First-principles data

Interstitial O in BaMo3O10 [P21/c] was studied in r²SCAN with HSE06 band edges, where its emission bandwidth at 300 K for electron capture by a center of charge +1 equals 0.77 eV.

The V_Sr defect in cubic perovskite SrSiO3 (under the most favorable growth conditions for the defect) was studied in r²SCAN with HSE06 band edges, where its E_f(q = +2, EF = E_VBM) equals 3.78 eV, its E_f(q = -1, EF = E_VBM) equals 4.14 eV and its E_f(q = -2, EF = E_VBM) equals 4.97 eV.

Within r2SCAN, a L21 Ni2HfSn(110) slab (Ni2HfSn-terminated, with Ni2HfSn beneath) is found to have a surface energy of 1.61 J/m2.

The Si_N defect in Al5C3N [P6_3/mmc] (under the most favorable growth conditions for the defect) was studied in r²SCAN with HSE06 band edges, where its E_f(q = +3, EF = E_VBM) equals 1.98 eV, its E_f(q = +2, EF = E_VBM) equals 2.82 eV, its E_f(q = +1, EF = E_VBM) equals 3.77 eV and its E_f(q = -1, EF = E_VBM) equals 7.71 eV.

The (0001) surface of Ba2NF [R-3m] (ending in half a plane of F over Ba) was studied in r2SCAN, where its directionally averaged tensile surface stress equals -0.3 N/m.

Within r2SCAN, a ScGa7N8(001) slab [Cm] (Ga2N2-terminated, with Ga2N2 and Ga2N2 beneath, from the bulk band edges) is found to have an electron affinity of 3.75 eV.

a Ge2Sb2Se5(01-13) slab [P-3m1] (GeSbSe2-terminated, with Se beneath) was studied in r²SCAN+rVV10, where its directionally averaged tensile surface stress equals -0.2 N/m.

The (100) surface of SmOs4B4 [P42/n] (ending in B over B and Os) was studied in r2SCAN, where its Δz of surface B (positive away from the slab center) equals -0.34 angstrom.